Simulation summary

| compound | symmetry | method | bulk modulus B [GPa] | observed |
|---|---|---|---|---|
| WAlS4 | C2/m | DFT-PBEsol | 65 | - |
| CaOsPtSi2 | I-4m2, #119 | DFT-PBEsol | 150 | - |
| In3GaS4Te2 | P1, #1 | PET-OMat-S (machine-learned potential) | 18 | - |
| NbRuNiCu | Pmmm, #47 | DFT-PBEsol | 236 | - |
| Mg2Sn3S5 | R-3m, #166 | PET-OMat-S (machine-learned potential) | 60 | - |
| Ta2NbV3 | R-3m | hybrid DFT (HSE06) | 216 | - |
| MgHgZn2Se4 | R3m, #160 | PET-OMat-S (machine-learned potential) | 48 | - |
| zincblende BeSe | F-43m, #216 | DFT (LDA) | 84 | bulk modulus 92 GPa (zincblende) |
| rocksalt RbCl | Fm-3m, #225 | DFT-PBEsol | 17 | bulk modulus 16 GPa (polycrystal, 298 K) |
| Mn4FeNi3 | Fmm2, #42 | MEAM (force field) | 156 | - |
| AuBiOS | Cmme, #67 | DFT-PBEsol | 91 | - |
| LiPr2S3H | Immm, #71 | MACE-MPA-0 (machine-learned potential) | 77 | - |
| ScTiP | P4/nmm, #129 | MACE-MPA-0 (machine-learned potential) | 121 | - |
| Mg4N2BrI | R-3m, #166 | DFT-PBEsol | 76 | - |
| BaAuGaGe2 | I-4m2 | PET-MAD-S 1.6 (machine-learned potential) | 60 | - |
| Lu2Y2GaN5 | R-3m, #166 | PBE0 | 185 | - |